Calculated properties

low-cristobalite SiO2(101) (single-silanol coverage: 4.9 nm⁻²), band of the bend of OH bonded to Si (mixed with the bend of CH bonded to two C and Hf; one mode per cell) at the reacting site after the step O-Hf(C5H5)2Cl* + H2O → O-Hf(C5H5)2(OH)* + HCl (earlier: HfCp2Cl2 binds at O-H and loses Cl as HCl), computational cell 1.6 nm² in area by GGA-PBEsol (remark: such values missed their lab check in r2SCAN+rVV10; another conformer than in r2SCAN+rVV10; the product may have lower forms) → ν̃_harm 1146 1/cm
gas-phase ligand exchange TiCpCl3 + Zn(C2H5)2 → Ti(C2H5)CpCl2 + Zn(C2H5)Cl by r2SCAN-D4 on a saddle from the learned potential OrbMol-v2 (remark: not checked against measurements; DFT didn't confirm this saddle) → saddle-point electronic energy on the singlet PES relative to the reactant asymptote 26.8 kJ mol⁻¹
Cr at the Σ7 (321)[-111] symmetric tilt grain boundary in bcc Mo, substituting on the most compressed Mo site, one solute atom per 0.93 nm² by r²SCAN (remark: this method missed its lab check) → ΔE_seg (bulk Mo substitutional reference, negative = exothermic segregation) -0.54 eV
monoclinic O2Zr (P2_1/c), germanium–magnesium defect pair (Ge_Zr–Mg_Zr), charge -1, spin 1/2, about C1 symmetry, nucleus: Zr with 7 O at 2.04 to 2.29 Å, 6.69 Å from the atom with the most spin by r2SCAN on HSE06 geometries (remark: this charge is never the stable one; the isotropic part is numerically unsure by about 3 MHz; the isotropic part lacks core polarization; in a test radical the isotropic part was over 25% off the all-electron value) → a_iso(⁹¹Zr) -1.35 MHz
h-BN (P6_3/mmc), boron–vacancy defect pair (B_N–V_N), at the measured lattice, charge 0, spin 1/2, about Cs symmetry, nucleus: B with 3 B at 1.58 to 1.63 Å, part of the defect and with the most spin by HSE (remark: in a test radical the isotropic part was over 25% off the all-electron value) → isotropic component of the boron-11 hyperfine interaction 0.77 MHz, b(¹¹B) (A∥ = a + 2b) 21.2 MHz
oxidative addition reaction Ru(C6H6) + PH3 → RuH(C6H6)(PH2) in the gas phase by collision theory for hard spheres 5 Å across (remark: not checked against measurements; no saddle was found, and the real rate may be far lower; one step's saddle wasn't found in DFT; needs a change of spin, so may be far slower; may be far slower at low pressure) → log10 of the upper-bound rate coefficient in cm³/(molecule·s) at the high-pressure limit (HPL) for the triplet route at 100 °C -9.4, log10 of the upper-bound rate coefficient in cm³/(molecule·s) at the high-pressure limit (HPL) for the triplet route at 200 °C -9.3, log10 of the upper-bound rate coefficient in cm³/(molecule·s) at the high-pressure limit (HPL) for the triplet route at 300 °C -9.3, log10 of the upper-bound rate coefficient in cm³/(molecule·s) at the high-pressure limit (HPL) for the triplet route at 400 °C -9.3
zinc-blende AlP, substitutional barium impurity at the aluminum site (Ba_Al) by r2SCAN with HSE06 band edges (remark: this method missed its lab check) → (0/-) CTL above the VBM 1.42 eV, (0/-) CTL below the CBM 0.86 eV
single Co adatom at a type-A step edge (square microfacet) of Au(111) by transition-state theory on RPBE with r2SCAN+rVV10's prefactor (remark: the same calculation in r2SCAN+rVV10 missed its lab check on barriers) → rate constant k(25 °C) per path for hops along the step's lower edge 1000 s⁻¹, rate constant k(100 °C) per path for hops along the step's lower edge 88000 s⁻¹, rate constant k(250 °C) per path for hops along the step's lower edge 1.4e+07 s⁻¹, rate constant k(400 °C) per path for hops along the step's lower edge 2.4e+08 s⁻¹
vitreous As2Se3, one triplet O2 molecule, diffusion bottleneck in a single cell, its center 1.57 Å from the closest atom of the guest-free glass, closest contact d(O–As) = 2.91 Å by r2SCAN+rVV10 (remark: not checked against measurements; a learned potential made the glass; the search can miss sites where the gas takes an electron or reacts; one of the path's saddles is unconfirmed, so the barrier may be too low) → overall permeation barrier along the optimal minimum-energy path (MEP) through the glass, referenced to the isolated gas species 0.57 eV, percolation barrier for diffusion through the glass, measured from the deepest site 0.81 eV, change in the permeation barrier due to zero-point motion 0.03 eV
cubic Al (Fm-3m), silver impurity atom on the (111) facet, unreconstructed stepped (332) surface, 13.1 Å wide terraces, close-packed B steps with triangular microfacets, decorated with one Ag adatom every 8.5 Å along the edge by GGA-PBEsol (remark: converged only to about 0.04 eV) → work function change relative to the clean surface 0.03 eV
Rh(Me-amd)(CO)2 adsorbed on Rh(111) precovered with 7.6 CO per nm², 1.57 nm² cell, Me-amd: N,N'-dimethylacetamidinate by r2SCAN+rVV10//rev-vdW-DF2 (remark: the same calculation in rev-vdW-DF2 missed its lab check on clean surfaces; the slab's lower magnetic state isn't used) → E_ads (negative if bound) -3.52 eV
4H-CSi, substitutional osmium impurity at the silicon site (Os_Si), 4H polytype, charge +2, spin 1, on the quasi-cubic site of Si, about C3v symmetry, nucleus: C with 4 Si at 1.88 to 1.92 Å, 3.1 Å from the atom with the most spin by HSE → smallest-magnitude principal value of the ¹³C hyperfine tensor -0.88 MHz, ¹³C hyperfine tensor eigenvalue with the second-largest absolute value -2.21 MHz, principal ¹³C hyperfine coupling constant of largest magnitude -2.21 MHz, core-polarization correction to the ¹³C Fermi-contact hyperfine coupling 0.27 MHz
a-InGaO (In:Ga = 1:2), O atom (bonded to 1 In and 2 Ga; 2.83 Å from the defect) at an O vacancy (charge +2; the missing O was bonded to 2 In and 1 Ga; nearest metals Ga at 2.2 Å, In at 2.5 Å, Ga at 2.5 Å, In at 2.9 Å and In at 3.5 Å) by r²SCAN (remark: such values missed their lab check; a learned potential made the glass; the sign means little, as η is near 1) → ¹⁷O quadrupole coupling constant (C_Q) -4.45 MHz, η_Q 0.90
tetragonal Si3W5 (I4/mcm), N at a vacancy of W near W on Si's site, replacing one 8h Si atom by LAK + defect scattering theory (remark: not checked against measurements; spin-orbit coupling would change it) → Tr(Δρ_0)/(3c) (c → 0) 93.9 μΩ cm per at.%
gas-phase dissociative electron attachment e⁻ + TeMe(OtBu) → Te(OtBu) + CH3⁻ by CCSD(T)//ωB97X-D3(BJ) (remark: not checked against measurements) → minimum energy thermochemically required for the reaction at 0 K 2.17 eV
a-InGaZnO (In:Ga:Zn = 3:2:1), Ga atom (bonded to 4 O; 3.90 Å from the defect) at interstitial H (charge -1; as H on metal; nearest metals In at 1.8 Å, In at 2.2 Å, Zn at 2.8 Å, In at 3.2 Å and Ga at 3.4 Å) by HSE06 on r2SCAN geometries (remark: such values missed their lab check; a learned potential made the glass; usually not the lowest form at this charge) → ⁷¹Ga QCC (C_Q) 7.6 MHz